According to DFT-r2SCAN, zinc-site copper (Cu_Zn) in monoclinic ZnBa2NAs (P21/m, no. 11) (site fraction 1/8) has a lattice constant a of 7.168 Å, a lattice constant b of 4.157 Å, a lattice constant c of 9.231 Å, a mean distance from the doped site to its nearest neighbour of 1.880 Å and a change in volume per atom of -0.286 %.

At the DFT-r2SCAN level, Hf4Cu4Sn2Si2AsP3 (Fmm2) shows a mean distance from P to its 8 nearest neighbours of 2.596 Å.

According to GAM, orthorhombic Cd5S2Te3 (100) (Imm2, no. 44) (4.4 Å thin film) (remark: doubtful: it includes the strain energy of another functional's geometry) has a surface energy of 0.17 J/m2.

At the HSEsol level, tetragonal Fe2GdB2 (101) (I4/mmm, no. 139) (6.7 Å thin film) shows a work function of 4.67 eV.

According to DFT-HSE06, triclinic In3Hg2Li3SeS7 (P1, no. 1) has a bulk modulus of 43 GPa.

According to DFT (LDA), Mo substituting for Ti (next to 4 C and 2 N) in HfTi3C2N2 (P4/mmm) (1 in 12) has a density of states within about 0.4 eV of the Fermi level of 0.325 states/eV per atom.

At the rVV10 level, a nanosheet of monoclinic Sn3GeSSe7 (Cm, no. 8) (1 monolayer) (remark: doubtful) shows an electron affinity of 5.65 eV.

At the DFT-HSE06 level, molybdenum-site silver (Ag_Mo) in GaMo2C MAX phase (P63/mmc, no. 194) (Ag doping level: 6.25%) shows a density of states within about 0.4 eV of the Fermi level of 0.397 states/eV per atom.

According to HSEsol, monoclinic Pt4Rh3Ru2 (100) (C2/m, no. 12) (16.4 Å thin film) has a density of states within about 0.2 eV of the Fermi level of 0.913 states/eV per atom.

According to DFT-r2SCAN, a neutral Cd vacancy (site 2 of 3) in Cd3Hg3SeTe5 (P3m1) (36-atom cell) has a mean outward shift of the defect site's first shell of neighbours of -0.227 Å and a largest shift of a host atom of 0.251 Å.

At the HISS level, rhombohedral Al4PdIr2La (R-3m, no. 166) shows a calculated band gap of 0.00 eV.

According to DFT-HSE06, orthorhombic Lu3YS3O4 (Amm2, no. 38) (remark: doubtful: it includes the strain energy of another functional's geometry) has an energy of mixing from Y4S3O4 and Lu4S3O4 in the Amm2 structure of 4.303 meV/atom.

At the DFT-r2SCAN level, In substituting for Zn in Cu2ZnSiSe4 (I-42m) (1 in 4) shows a substitution energy of 1.30 eV.

According to DFT-HSE06, monoclinic Sc3SiSe2 (C2/c, no. 15) has a calculated band gap of 0.00 eV.

At the PET-OMat-S (machine-learned potential) level, orthorhombic AlGa3Sc2N6 (Cmmm, no. 65) shows a bulk modulus of 198 GPa.

At the DFT (LDA) level, tetragonal Rb2SiH5F (100) (I4mm, no. 107) (8.6 Å thin film) shows a calculated band gap of 2.26 eV.

At the DFT-PBEsol level, hexagonal PtHfGe (P-62m, no. 189) (remark: without LO-TO splitting) shows a highest zone-center phonon frequency of 250 cm-1.

At the MGGAC level, a (101) slab of MoW2 (t_film ≈ 12 Å, surface ∥ parent {310}_cubic, outermost W → Ta) shows a density of states within about 0.2 eV of the Fermi level of 0.528 states/eV per atom.

At the rev-vdW-DF2 level, Sc4Cu2ZnAl (R-3m) (remark: doubtful: it includes the strain energy of another functional's geometry) shows a formation energy of -0.36 eV/atom.

At the DFT-HSE06 level, triclinic ScSeS (100) (P-1, no. 2) (3.7 Å thin film) shows an ionization energy of 5.71 eV.

At the DFT-r2SCAN level, tetragonal Zn5Hf4Sc (110) (P4/mmm, no. 123) (9.2 Å thin film) shows a mean distance to the nearest neighbour of 2.796 Å, a distance between the film's outermost nuclei of 7.299 Å and a shortest distance between two atoms of 2.746 Å.

At the vdW-DF3-opt2 level, a neutral Au vacancy (9-fold site) in SrMg6Au4 (P-6m2) (33-atom cell, from the pure elements) (remark: doubtful: it includes the strain energy of another functional's geometry) shows a formation energy of 2.16 eV.

According to BLYP, tetragonal Pd14MgSb (P4/mmm, no. 123) has a density of states within about 0.4 eV of the Fermi level of 1.139 states/eV per atom.

At the DFT-r2SCAN level, sulfur-site phosphorus (P_S) in monoclinic Cu2B2SSe3 (C2, no. 5) (site fraction 1/4) shows a lattice constant a of 10.78 Å, a lattice constant b of 5.285 Å, a lattice constant c of 5.156 Å, a mean distance from the doped site to its 2 nearest neighbours of 1.947 Å and a change in volume per atom of 0.253 %.

According to SOGGA, the neutral carbon vacancy (Vac_C) in trigonal W3VCN3 (P3m1, no. 156) (32 atoms per supercell) has a density of states within about 0.4 eV of the Fermi level of 0.455 states/eV per atom.

According to DFT-r2SCAN, tetragonal Mo5W4Ta (P4/mmm, no. 123) (remark: doubtful) has a density of states within about 0.2 eV of the Fermi level of 0.538 states/eV per atom.

According to DFT-PBEsol, a neutral Se vacancy in a sheet of Sb2SSeTe (20-atom cell, from the pure elements) has a formation energy of 1.47 eV.

According to PBEsol+DMFT, rhombohedral Ni5Fe2 (11-20) (R-3m, no. 166) (3.7 Å thin film) has a largest lasting moment of a d shell in the paramagnet of 2.714 μB and a largest instantaneous moment of a d shell of 2.875 μB.

At the DFT-HSE06 level, a neutral cadmium-on-zinc antisite defect (Cd_Zn) in monoclinic ZnCdMg2O4 (Cm, no. 8) (32-atom supercell, elemental reference states) (remark: doubtful: it includes the strain energy of another functional's geometry) shows a formation energy of 1.30 eV.

At the SG4 level, monoclinic Ge2Si (001) (C2, no. 5) (12.1 Å film with H-terminated surfaces) shows an ionization energy of 4.92 eV.

At the DFT-HSE06 level, Cs substituting for Ba (next to 6 Ba, 3 Pt and 4 Si) in Ba2PtSi (Amm2) (1 in 16) (remark: doubtful: it includes the strain energy of another functional's geometry) shows a substitution energy of 1.21 eV.

At the r2SCAN+D3(BJ) level, the (110) facet of cubic cesium hexachlororuthenate(IV) (Cs2RuCl6) (Fm-3m, no. 225) (10.7 Å thin film) shows an electron affinity of 5.77 eV.